β-silicon nitride (P63/m), Se atom occupying a N lattice site, charge -2, spin 1/2, on the N site with 3 Si at a mean 1.74 Å, about C1 symmetry, nucleus: Se with 3 Si at 2.33 to 2.75 Å, part of the defect, 2.33 Å from the atom with the most spin; hybrid DFT (HSE06) (remark: this charge is never the stable one; the isotropic part lacks core polarization; in a test radical the isotropic part was over 25% off the all-electron value); isotropic part of the ⁷⁷Se hyperfine interaction -0.58 MHz; ⁷⁷Se anisotropic HFCC A_dip (A∥ = A_iso + 2A_dip) 81.5 MHz
bixbyite indium oxide (Ia-3), Se atom occupying an O lattice site, charge +1, spin 1/2, about C1 symmetry, nucleus: Se with 1 O at 2.36 Å and 4 In at 2.42 to 2.90 Å, part of the defect and with the most spin; DD-PBE0 on HSE06 geometries (remark: this charge is never the stable one; the isotropic part lacks core polarization); isotropic part of the ⁷⁷Se hyperfine interaction 370 MHz; ⁷⁷Se anisotropic HFCC A_dip (A∥ = A_iso + 2A_dip) 223 MHz